DFT results

| compound | system | method | separation between the aluminum atom and each of its 4 nearest nitrogen atoms [Å] | Al–N stretching force constant for the 4 nearest N neighbors [eV/Å²] |
|---|---|---|---|---|
| alpha-gallium mononitride | Al_Ga, electrically neutral | HSE | 1.90 | 8.4 |